Calculated properties

According to r2SCAN+rVV10, an unsupported (111) nanosheet comprising 5 cationic layers of orthorhombic Pca21-ZrO2 (polar axis ∥ c, biaxial strain ε = -3%, 1 × (OH⁻ on the +P face, H⁺ on the −P face) added per 43 Å² surface cell) (remark: not checked against measurements) has a mean bond length of OH bound to 2 cations (at the polarization's negative face) of 2.22 Å and a mean Bader charge of OH bound to 2 cations (at the polarization's negative face) of -0.71 e.